DFT results

r2SCAN gives CdHgZn3Te5 (Cm) a calculated band gap of 1.02 eV.